formula, space group, theory, volume [Å³ per atom]
CdInAlCl6 (cadmium indium aluminum chloride), P312, r2SCAN+rVV10, 27.5
Cl8 Cs1 H2 Re1, P-1, r2SCAN+rVV10, 24.3